La3Li2Sn2 in No. 71, +1.2% biaxial strain in the (001) plane
functional: vdW-DF2
density of states within about 0.2 eV of the Fermi level: 1.002 states/eV per atom

La3Mg4Y in P4/mmm
functional: DFT-HSE06
density of states within about 0.2 eV of the Fermi level: 0.921 states/eV per atom

AuAgBr5 in No. 12, +1.6% biaxial strain in the (100) plane, other dimensions held
functional: rev-vdW-DF2
density of states within about 0.2 eV of the Fermi level: 0.481 states/eV per atom
energy relative to the unstrained cell: 2.554 meV/atom
mean in-plane stress, positive in tension: 0.847 GPa

Nb3MoRu2 in No. 123, -2% biaxial strain in the (001) plane
functional: DFT (LDA)
density of states within about 0.2 eV of the Fermi level: 0.822 states/eV per atom